[DD-RSH-CAM] 2H-MoTe2, substitutional germanium impurity at the molybdenum site: distance from the Ge atom to its nearest neighbour, Te (charge +1) = 2.67 Å, displacement of the Ge atom from the lattice site (charge +1) = 1.11 Å, distance from the Ge atom to its nearest neighbour, Te (charge 0) = 2.68 Å, displacement of the Ge atom from the lattice site (charge 0) = 0.96 Å, distance from the Ge atom to its nearest neighbour, Te (charge -1) = 2.67 Å, displacement of the Ge atom from the lattice site (charge -1) = 0.89 Å